First-principles data

DFT-r2SCAN run on Ge3N4 (I-42m) finished: volume = 11.9 Å³/atom
r2SCAN+rVV10 run on Hg5GaP2O (P-1) finished: volume = 22.9 Å³/atom
r2SCAN+rVV10 run on Cu3SF (P1) finished: energy of formation = -0.63 eV/atom
DFT-r2SCAN run on Zn2AsN3 (Imm2) finished: density = 5.98 g/cm³, energy above competing phases = 44 meV/atom, cohesive energy = 3.42 eV/atom
DFT-r2SCAN run on ordered Cs0.25Rb0.75Au (R-3m) finished: energy of formation = -0.32 eV/atom
r2SCAN+U run on FeSc2TiO5N (P-6m2) finished: net moment = 0.00 μB/atom
r2SCAN+U run on Ru2VO5 (C2/c) finished: volume = 10.4 Å³/atom
r2SCAN+rVV10 run on ZrTaV2Se6 (P21) finished: density = 6.80 g/cm³, energy above competing phases = 38 meV/atom, cohesive energy = 5.20 eV/atom, states at Fermi level = 0.25 per eV per atom
DFT-r2SCAN run on Sr2ZnSiS5 (P21/c) finished: calculated least direct gap = 3.46 eV
r2SCAN+rVV10 run on Sn2NbTe6 (P63/mmc) finished: density = 6.53 g/cm³, energy above competing phases = 113 meV/atom, cohesive energy = 3.42 eV/atom, states at Fermi level = 0.46 per eV per atom
r2SCAN+rVV10 run on PtVSbS6 (P2/m) finished: largest atomic moment = 1.53 μB, magnetisation = 0.00 T, lead of parallel spins over the best other order = -76 meV per magnetic atom
DFT-r2SCAN run on SrNbWO6 (Pnma) finished: density = 6.39 g/cm³, energy above competing phases = 44 meV/atom, cohesive energy = 6.53 eV/atom, states at Fermi level = 0.12 per eV per atom
DFT-r2SCAN run on SrMg2H6 (P4/mmm) finished: calculated band gap = 3.27 eV
DFT-r2SCAN run on InWO4 (C2/m) finished: calculated band gap = 1.02 eV
DFT-r2SCAN run on Fe3Ir5B2 (P4/mbm) finished: calculated band gap = 0.00 eV
derived from r2SCAN and from the RPA on the volume (on r2SCAN's orbitals) run on ZrNi4Ag (F-43m) finished: shrinkage by the RPA = -1.3 %